Co hopping between interstitial positions in monoclinic HfO2 (path: the lowest for long-range travel within one plane, charge 0) was studied in HSE06 hybrid DFT (remark: a rival form or path lies close; the supercell may bias an open shell's anisotropy; not checked against measurements), where its slope of migration energy vs. tensile biaxial strain in the (001) plane equals -115 meV/% and its slope of the hopping barrier versus tensile strain for uniaxial loading along [100] equals -39 meV/%.
Vacancy-mediated Ga diffusion on the Si sublattice in 4H-SiC (path: the lowest for long-range travel within one plane, charge -1) was studied in HSE06 hybrid DFT (remark: a rival form or path lies close; the pair may not be bound; the supercell may bias an open shell's anisotropy; not checked against measurements), where its slope of migration energy vs. tensile biaxial strain in the (001) plane equals -321 meV/%, its lowest (signed) strain coefficient of the migration energy among orientations, under uniaxial tension along [100] equals -192 meV/% and its highest change in migration barrier per unit tensile strain over all orientations, uniaxial stress along [100] equals -21 meV/%.
Within r2SCAN meta-GGA, Fe hopping between interstitial positions in wurtzite GaN [P63mc] (path: the lowest for long-range travel within one plane, charge +2) (remark: the supercell may bias an open shell's anisotropy; not checked against measurements) is found to have a slope of migration energy vs. tensile biaxial strain in the (001) plane of -6 meV/%, a lowest (signed) strain coefficient of the migration energy among orientations, under uniaxial tension along [100] of -13 meV/% and a highest change in migration barrier per unit tensile strain over all orientations, uniaxial stress along [100] of 12 meV/%.